At the BEEF-vdW on rescaled rev-vdW-DF2 geometries level, subsurface F_i in Rh(111) (1.8 F nm⁻², minimum-energy site for 2.15 Å ≤ depth ≤ 4.3 Å) (remark: the same calculation in rev-vdW-DF2 missed its lab check on pure metals; metastable, as a structure with a displaced host atom lies lower) shows a ΔE_abs(F) vs. HF(g) − ½ H₂(g) (< 0 exothermic) of 5.05 eV and an energy with respect to surface-adsorbed F of 4.98 eV. At the rev-vdW-DF2 level, subsurface interstitial O under the Cu(110) surface (1.8 O atoms/nm², most stable site 2.15 to 4.3 Å deep) (remark: this method missed its lab check on pure metals) shows a reaction energy for H₂O(g) → O(absorbed) + H₂(g) (negative if exothermic) of 2.41 eV and an energy with respect to surface-adsorbed O of 1.76 eV. According to RPBE on rescaled rev-vdW-DF2 geometries, an interstitial O atom just below the stepped (101̄5) surface of ruthenium (most stable subsurface site within 2.15 Å of the surface, 1.0 O per nm²) (remark: the same calculation in rev-vdW-DF2 missed its lab check on pure metals) has a reaction energy for H₂O(g) → O(absorbed) + H₂(g) (negative if exothermic) of 2.49 eV and an energy with respect to surface-adsorbed O of 3.04 eV. According to BEEF-vdW on rescaled rev-vdW-DF2 geometries, subsurface C interstitial at the Si-terminated NbSi₂(101̄2) surface (1.0 C nm⁻², minimum-energy site for 2.15 Å ≤ depth ≤ 4.3 Å) (remark: the same calculation in rev-vdW-DF2 missed its lab check on pure metals) has an energy change on absorbing C from CH₄(g) and releasing 2 H₂(g) (negative if energetically favourable) of 3.58 eV and an energy with respect to surface-adsorbed C of 1.69 eV. At the rev-vdW-DF2 level, Si-terminated tetragonal WSi₂(112) with subsurface interstitial H (most stable subsurface site within 2.15 Å of the surface, 1.2 H per nm²) (remark: this method missed its lab check on pure metals) shows an absorption energy of H relative to ½ H₂(g) (negative = exothermic) of 0.66 eV and an energy with respect to surface-adsorbed H of 1.28 eV. According to BEEF-vdW on rescaled rev-vdW-DF2 geometries, subsurface interstitial O under the Nb(110) surface (1.6 O atoms/nm², most stable site 2.15 to 4.3 Å deep) (remark: the same calculation in rev-vdW-DF2 missed its lab check on pure metals) has a reaction energy for H₂O(g) → O(absorbed) + H₂(g) (negative if exothermic) of -1.37 eV and an energy with respect to surface-adsorbed O of 1.01 eV. According to r²SCAN+rVV10 on rescaled rev-vdW-DF2 geometries, subsurface C interstitial at the Si-terminated PtSi(011) surface (axes b < a < c, 1.3 C atoms/nm², most stable site 2.37 to 4.73 Å deep) (remark: the same calculation in rev-vdW-DF2 missed its lab check on pure metals) has an energy change on absorbing C from CH₄(g) and releasing 2 H₂(g) (negative if energetically favourable) of 4.61 eV and an energy with respect to surface-adsorbed C of 1.11 eV. According to r²SCAN+rVV10 on rescaled rev-vdW-DF2 geometries, subsurface interstitial S under the Si-terminated C54-TiSi2(111) surface (axes a < b < c, 1.5 S atoms/nm², most stable site 2.15 to 4.3 Å deep) (remark: the same calculation in rev-vdW-DF2 missed its lab check on pure metals; the clean surface is partly reconstructed; metastable, as a structure with a displaced host atom lies over 1 eV lower) has a reaction energy for H₂S(g) → S(absorbed) + H₂(g) (negative if exothermic) of 4.25 eV and an energy with respect to surface-adsorbed S of 5.57 eV.